Computed values

One impact of a neutral 8 eV He atom on clean W(100) (θ = 0° from the surface normal, impact parameter b = 0.81 Å (W, top layer) and 1.67 Å (W, depth 1.5 Å), T$_{slab}$ = 0 K, depth = 0 at the topmost host atom, negative above) was studied in r2SCAN molecular dynamics (remark: one trajectory, not a mean), where its PE gain (t = 19.3 fs) equals 1.68 eV, its PE gain (t = 23.1 fs) equals 1.54 eV, its PE gain (t = 30.5 fs) equals 0.96 eV, its PE gain (t = 37.5 fs) equals 0.35 eV, its PE gain (t = 44.3 fs) equals 0.23 eV and its PE gain (t = 51.1 fs) equals 0.22 eV. the surface reaction SiHOC(CH$_3$)(CHC(CH$_3$)(O))_ads → acac_ads + SiH_ads on Ir(111) (acac: acetylacetonate) was studied in harmonic transition-state theory on rev-vdW-DF2 (remark: this method missed its lab check on barriers), where its log10(k$_f$/s⁻¹) at 200 °C equals 6.2, its log10(k$_f$/s⁻¹) at 300 °C equals 7.3, its log10(k$_f$/s⁻¹) at 400 °C equals 8.1 and its log10 of the reverse rate constant in s⁻¹ at 300 °C, per site at unit coverages equals 9.4. Within transition-state theory on PBE0-D3(BJ), the gas-phase reaction OsCp2 + NH3 → OsCp(NH2) + CpH (remark: not checked against measurements; the saddle lies below the separated products; the barrier from the reactants' complex may be much higher) is found to have a log10 of the effective first-order rate constant in s⁻¹ for 100 Pa of coreactant at 200 °C of -22.2, a log10 of the effective first-order rate constant in s⁻¹ for 100 Pa of coreactant at 300 °C of -16.5 and a log10 of the effective first-order rate constant in s⁻¹ for 100 Pa of coreactant at 400 °C of -12.5. A C atom (in C7H10HfN; bonded to H, 2 C and Hf; one of 5 alike) of the adsorbed product of the step O-Hf(C5H5)(NMe2)2* → O-Hf(C5H5)(NMeCH2)* + HNMe2 (earlier: HfCp(NMe2)3 binds at O-H and loses NMe2 as HNMe2) on α-cristobalite SiO$_2$(101) surface with 4.9 single silanol groups per nm² (at a coverage of 0.61/nm²) was studied in PBEsol ΔSCF on r2SCAN+rVV10 geometries (remark: its lab check passed, but had no case like this; the product may have lower forms), where its C 1s core ionization energy (relative to the vacuum level of the surface with no adsorbate, calibrated using one experimental peak) equals 289.91 eV. Within RPBE//rev-vdW-DF2, the SiO adsorbate on the Co/Si-terminated CoSi(100) facet (remark: the same calculation in rev-vdW-DF2 missed its lab check on binding energies) is found to have a harmonic free energy of adsorption at 10 Pa and 200 °C of -0.72 eV, a harmonic free energy of adsorption at 10 Pa and 300 °C of -0.47 eV and a harmonic free energy of adsorption at 10 Pa and 400 °C of -0.23 eV. Within RPBE//rev-vdW-DF2, Ru(hfac)(CO) adsorbed on Ru(0001) (hfac: hexafluoroacetylacetonate) (remark: the same calculation in rev-vdW-DF2 missed its lab check) is found to have a formation energy with Ru(s), CH$_4$(g), H$_2$O(g), HF(g) and H$_2$(g) as reference species of 13.70 eV. Within optB88-vdW//rev-vdW-DF2, the decomposition of chemisorbed or physisorbed AlH$_2$ to surface-bound AlH and H on Al/Sc-terminated Al$_3$Sc(111) (remark: the same calculation in rev-vdW-DF2 missed its lab check) is found to have an activation energy (E$_a$) relative to the adsorbed reactant state of 0.51 eV. Within r2SCAN + Boltzmann transport, ordered PtCd$_{0.5}$Zn$_{0.5}$ (P4/mmm, No. 123) (remark: this method missed its lab check) is found to have an electrical resistivity due to phonon scattering at 373 K, current along a of 4.91 μΩ cm, an electrical resistivity due to phonon scattering at 373 K, current along c of 3.43 μΩ cm and an average electrical resistivity over crystal directions at 373 K, phonon scattering only of 4.29 μΩ cm. Within ωB97M-V/SMD//B3LYP-D4, the first transition state in the aqueous oxidation of the Si-Si bond of Si(OSiH3)2(SiH3)-SiH3 (a cluster model of silicon under its native oxide) by peracetic acid (3 further explicit waters, etchant at 1 mol/L, multistep oxidation; at this point: Si-O forms and 3 H transfers) is found to have a bond order (Wiberg) of the Si–Si linkage to the departing fragment of 0.91, an IAO net charge q(Si) of the central atom of 1.05 e, an IAO atomic charge on the departing Si atom of 0.32 e and a forming-bond Si–O Wiberg index of 0.33. heavily doped InP (F-43m) with 3.7% substitution of P by Te ([Te] = 7.3×10²⁰ cm⁻³) (periodic dopant array, charge state q = 0, cell fixed to the undoped r2SCAN+rVV10 lattice, no SOC) was studied in LAK on r2SCAN geometries (remark: not checked against measurements), where its height of the Fermi level above the conduction band bottom for rigid-band doping of the pure crystal to the same free-electron density equals 0.840 eV and its N(E$_F$) of the undoped host with rigid bands filled to the same electron concentration equals 5.9e+21 per eV per cm³. Si dangling bond with two Si and one O back bonds near the Si(001)/SiO$_2$ interface (1.2 Å into the Si from interface 1, total charge 0, reaction: Si• + H2 → Si-H + H) was studied in r2SCAN+rVV10 (remark: one path at one site in one model; the released atom ends up bonded, not free; the same calculation in HSE06 missed its lab check), where its ΔE$_{IS}$ vs. DB⁰ + H$_2$(g) equals -0.01 eV, its relative energy of the transition state (zero: separated neutral dangling bond and H$_2$ gas molecule) equals 0.84 eV, its formation energy of the final state from the neutral dangling bond and gas-phase H$_2$ equals -0.40 eV and its total-energy change from separated reactants to separated products equals 1.00 eV. one HCl molecule on free-standing monolayer h-BN with a ten-atom hole (two fused rings) whose 8 rim atoms each carry one H (the relaxed defect's two sides differ, and one is called the upper) was studied in rev-vdW-DF2 on r2SCAN+rVV10 geometries (remark: r2SCAN+rVV10 missed its lab check on the few such cases measured; partly strain, at r2SCAN+rVV10's lattice constant), where its transition-state energy E$_{TS}$ for crossing the membrane, relative to the free gas equals 0.116 eV and its barrier to pass through the sheet from its physisorption well on the upper side equals 0.36 eV. Within ωB97X-D3(BJ), gaseous AsMe3⁺ (doublet, cation of: trimethylarsine) is found to have a zero point energy (ZPE) of 3.034 eV. The reaction Li* + F* + HI(g) → Li vacancy + LiI(g) + HF(g) at a top Li atom (originally bonded to 5 F) on (100)-oriented LiF surface (cell area 1.18 nm²) was studied in rev-vdW-DF2//r2SCAN+rVV10 (remark: r2SCAN+rVV10 missed its lab check on which materials etch), where its energy of the overall reaction per atom removed equals 3.43 eV. Within RPBE//r2SCAN+rVV10, the reaction Hf(SCH3)3* + CH3SH(g) → Hf(SCH3)4* + H* (on O) at a top Hf atom (originally bonded to 6 O) on adsorbate-free m-HfO$_2$(-111) (cell area 1.31 nm²) (remark: not checked against measurements; a state may be metastable; the last uptake includes an O atom's return to its site) is found to have an energy of reaction for ligand uptake of -1.06 eV. H$_{\mathrm{i}}$ in zinc-blende Ge$_{0.5}$Si$_{0.5}$ was studied in DD-RSH-CAM (remark: this method missed its lab check), where its most positive stable charge state equals 1 e and its lowest thermodynamically stable charge state equals -1 e. surface-bound Ta(C$_2$H$_4$)F$_4$ on aluminum-terminated Al$_3$Ta(110) was studied in rev-vdW-DF2 (remark: some starts fell apart, so it may be short-lived), where its longest Ta–F bond in the adsorbed species equals 2.24 Å. the carbon-depositing step CH$_2$C* → CH$_2$* + C* on mixed aluminum/rhodium-terminated RhAl(110) was studied in rev-vdW-DF2, where its r‡(C–C), breaking bond equals 2.26 Å, its rigid-slab imaginary frequency at the first-order saddle point, given as a positive number equals 263 cm^-1, its transition-state net Bader charge of the adsorbate equals -1.26 e and its E$_{ZPE}$(TS) − E$_{ZPE}$(IS) equals -0.08 eV. the aqueous reaction between HF and Si(OH)$_3$-CH$_2$SiH$_3$ (a cluster analogue of SiC or SiCO) that breaks the Si–C linkage (1 further explicit water, etchant at 1 mol/L, dissociative path) was studied in ωB97M-V/C-PCM//B3LYP-D4 (remark: this method missed its lab check; the change with temperature is unreliable), where its log10 of the reaction rate per bond in 1/s from the Eyring equation at 80 °C with 1 M etchant equals -13.2. Within B3LYP-D4/C-PCM with no outer waters, aqueous [RuF3(OH)2(H2O)]²⁻ (octahedral, doublet) is found to have a length of the O–H bond to the most positive H atom of 0.972 Å, a ZPE of 146.9 kJ mol⁻¹ and a coordination number of ruthenium of 6. the gas-phase reaction CrCl4 → CrCl3 + Cl was studied in ωB97M-V//PBE0-D3(BJ), where its DH_298 (bond dissociation enthalpy) equals 221.8 kJ mol⁻¹, its Gibbs free energy of reaction at 298 K and 1 bar equals 178 kJ mol⁻¹, its Gibbs free energy of reaction at 500 K and 1 bar equals 149 kJ mol⁻¹ and its Gibbs free energy of reaction at 700 K and 1 bar equals 121 kJ mol⁻¹. an isolated Ni⁰–Tc⁰ atom pair (lowest state found, E(AB) − E(A) − E(B)) was studied in scalar-relativistic LDA (remark: not checked against measurements), where its pair interaction energy at an interatomic distance of 1.3 Å equals 19.62 eV, its pair interaction energy at an interatomic distance of 1.4 Å equals 10.02 eV, its pair interaction energy at an interatomic distance of 1.5 Å equals 4.107 eV, its pair interaction energy at an interatomic distance of 1.6 Å equals 0.414 eV, its pair interaction energy at an interatomic distance of 1.8 Å equals -3.388 eV and its pair interaction energy at an interatomic distance of 2 Å equals -4.481 eV. Within harmonic transition-state theory on rev-vdW-DF2, the surface reaction SiClF$_3$* → SiClF$_2$* + F* on the Si-terminated MnP-type RhSi(011) surface (axes b < a < c) (remark: this method missed its lab check on barriers) is found to have a log10(k$_f$/s⁻¹) at 200 °C of 4.5, a log10(k$_f$/s⁻¹) at 300 °C of 5.9, a log10(k$_f$/s⁻¹) at 400 °C of 6.8, a log10 of the reverse rate constant in s⁻¹ at 300 °C, per site at unit coverages of -3.7 and a reactive sticking coefficient at 300 °C (log10) of -7.5. Interstitial Zn at the As core of the 90° Shockley partial in GaAs (F-43m) (Burgers vector 1/6⟨112⟩, line along ⟨110⟩, glide plane (111), core structure: glide set, with the double-period reconstruction, one defect per 16.0 Å of line) was studied in r2SCAN (remark: this method missed its lab check in Si; the core shifts or is rebuilt, so it depends on the defects' spacing; includes the potential of a charged line, which depends on the cell), where its binding energy to the dislocation (positive = attractive) for a mid-gap Fermi level, charge state -2 at the core and +2 in the bulk equals 2.22 eV.